Calculated properties

In2ScYN4 (space group P4/mmm) | r²SCAN | electron effective mass 0.08 electron masses
B19 PtV (space group Pmma) | LDA | mean Fermi velocity 3.402 10⁵ m/s
2H delafossite GaCuO2 | LDA (remark: doubtful: it includes the strain energy of another functional's geometry) | formation energy -1.53 eV per atom
SmLiS2 (space group R-3m) | HISS | calculated band gap 0.00 eV
GaIn5P5As (space group P3m1), (11-20) plane strained biaxially by -1% | r²SCAN | volume 24.9 Å³ per atom
NiMn2Cr (space group Fm-3m), under biaxial strain of +3.6% in the (001) plane, other dimensions fixed | optPBE-vdW (remark: doubtful) | lowest optical phonon at the zone centre (negative if imaginary) 177.9 cm⁻¹
Ga9NAs8 (space group P31m), (10-10) plane strained biaxially by +1.6% | r²SCAN | energy relative to the unstrained cell 5.443 meV/atom | mean in-plane stress, positive in tension 2.582 GPa
Ga7P2As4Sb (space group R3m) | PBEsol | calculated band gap 0.00 eV
ordered CdSnS1.5Se0.5 (space group Cm) | HISS | calculated band gap 1.77 eV
Ni2Mo (space group Fd-3m) | LDA | volume 11.5 Å³ per atom
CuBaSi2 (space group R-3m) | LDA (remark: doubtful) | mean Fermi velocity 6.091 10⁵ m/s
ordered Ga0.75Al0.25P0.25Sb0.75 (space group Cm), (010) plane strained biaxially by -1% | PBEsol | lowest optical phonon at the zone centre (negative if imaginary) 43.95 cm⁻¹
ordered CdSe0.6Te0.4 (space group Immm) | PBEsol | formation energy -0.37 eV per atom
RhLiRbCsBr6 (space group P3m1), (11-20) plane strained biaxially by +1.5% | B3PW91 | calculated smallest direct gap 3.350 eV
Ni5Co (space group P4/mmm) | r²SCAN | calculated band gap 0.00 eV
ordered Sn0.4Ge0.6S0.4Se0.6 (space group R3m), [0001] axis strained uniaxially by -0.75% | HSEsol | volume 22.8 Å³ per atom
cinnabar-type HgSe, (11-20) plane strained biaxially by +3% | LDA | lowest optical phonon at the zone centre (negative if imaginary) 22.64 cm⁻¹
CuPt-ordered Ga0.5Al0.5As, P = 1 GPa | HSE06 | calculated band gap 1.83 eV
Bi2Mg4AsPO12 (space group Amm2), P = 1.5 GPa | r²SCAN | lattice constant a 5.325 Å | lattice constant b 7.818 Å | lattice constant c 11.99 Å | density 5.410 g/cm³ | mean distance to the nearest neighbour 1.817 Å | longest distance from As to its first shell of neighbours 1.688 Å
Mg6GeO8 (space group Fm-3m) | PET-OMat-S (machine-learned potential) | bulk modulus 135 GPa
WPbO3 (space group Pm-3m) | MS0 | volume 12.9 Å³ per atom
Cd3BaTe4 (space group P4/mmm), at the lattice parameters of BaCa3Te4 | r²SCAN+D4 | density of states within about 0.2 eV of the Fermi level 0.401 states/eV per atom
K2PtS2 (space group Cmc21) | r²SCAN | density 4.503 g/cm³ | mean distance to the nearest neighbour 2.701 Å | lattice constant a 3.625 Å | lattice constant b 11.57 Å | lattice constant c 11.86 Å | mean distance from the K site to its first shell of neighbours 3.294 Å
GaCa5 (space group P4/mmm) | AM05 | density of states within about 0.2 eV of the Fermi level 1.001 states/eV per atom
Fe3GaSi2 (space group P6/mmm), +1.6% biaxial strain in the (0001) plane | r²SCAN | magnetic moment 0.00 μB per atom
zinc-blende BeTe, [001] axis strained uniaxially by -0.5% | r²SCAN | energy relative to the unstrained cell 0.146 meV/atom | uniaxial stress, positive in tension -0.396 GPa
L11 CuPt (space group R-3m), under biaxial strain of +4.5% in the (11-20) plane, other dimensions fixed | MEAM (force field) | lowest optical phonon at the zone centre (negative if imaginary) 76.35 cm⁻¹
GaZr3 (space group Pm-3n), at the lattice parameters of Ti3Ga | PBEsol | electron-phonon coupling constant λ 0.870 | electrons' mean free path at 300 K 2.324 nm
Heusler Co2MnGa (space group Fm-3m), +0.8% uniaxial strain along [110] | PBEsol | density of states within about 0.2 eV of the Fermi level 0.563 states/eV per atom | mean Fermi velocity 1.891 10⁵ m/s | spin polarisation near the Fermi level 74.72 % | largest spin moment on one atom 2.646 μB | energy relative to the unstrained cell 0.531 meV/atom | uniaxial stress, positive in tension 1.956 GPa; vs experiment: unstrained Co2MnGa (L21, Fm-3m): ordered moment = 3 μB (for Mn)
CaGa2Se4 (space group I422) | r²SCAN | formation energy -1.14 eV per atom
InAuPd4 (space group C2/m), P = 12 GPa | PBEsol | density of states within about 0.2 eV of the Fermi level 0.454 states/eV per atom
Rh3Lu2Ge (space group R-3m) | HSE06 | calculated band gap 0.00 eV